First-principles data

CdZn3S4 (P-43m), (110) surface, ending in CdZnS2 over S, from the bulk band edges; r2SCAN; E_vac − E_CBM 3.91 eV
GaAl7N8 (Cm), antisite N on the Ga sublattice (N_{Ga}), growth conditions giving the lowest defect formation energy; r²SCAN with HSE06 band edges; defect formation energy at mid-gap 9.21 eV
AgZn2InS4(101) surface (I-42m), a half layer of Ag termination above S, from the bulk band edges; HSE06; E_vac − E_CBM 4.27 eV
Ba2TiS4 (P21/m), substitutional Cl impurity at the S site (Cl_{S}), 2e site (0.63, 0.25, 0.95); HSE06 (remark: further charges may be stable); (+/0) charge transition level above the VBM 2.33 eV; (+/0) charge transition level below the CBM 0.97 eV
Mg2SnSiN4 (I-42m), neutral Sn vacancy, Sn-rich; r2SCAN; formation enthalpy 6.67 eV
In2SnO5 (Cmcm); r2SCAN; computed band-gap energy 1.99 eV
Hf3P2(013) surface (Pnma), P termination above P and 2 Hf; r2SCAN; azimuthally averaged tensile surface stress 2.2 N/m
Sr2Cu(PO4)2(310) surface (C2/m), 2 O termination above O, from the bulk band edges; r2SCAN; E_vac − E_CBM 5.09 eV
CuInGeSe4 (I-4), substitutional Sn impurity at the In site (Sn_{In}); r²SCAN+rVV10 with HSE06 band edges; emission FWHM at 300 K for hole capture in charge state 0 0.32 eV
NdTe3 (Cmcm), (010) surface, ending in 2 Te over Nd; r²SCAN+rVV10; outward relaxation of surface Te atoms relative to the slab center 0.01 Å
LiYSiO4(001) surface (P21/c), O termination above O and Li, from the bulk band edges; r2SCAN; ionization potential 7.87 eV
phenacite-type germanium(IV) nitride, substitutional C impurity at the N site (C_{N}), 6h position, fractional coordinates 0.33, 0.3, 0.25; r²SCAN with HSE06 band edges; (0/-) charge transition level above the VBM 1.89 eV; (0/-) charge transition level below the CBM 1.81 eV
α-Al2O3 (R-3c), La on Al's site next to interstitial H; HSE06 (remark: the host may rearrange around La_Al–H_i(+3)); Eb for EF at the VBM (energy cost of separating the pair) -0.15 eV
NaCaMn2(HPO4)2(PO4) (C2/c), (110) facet, O termination above NaMnO, from the bulk band edges; r²SCAN+U; E_vac − E_CBM 0.90 eV
AlCrTaO6 (P42nm); r2SCAN; saturation magnetization 0.26 T
Co7NiSi16 (Fm-3m), (100) surface, ending in half a plane of Co over 8 Si; r2SCAN; WF 4.17 eV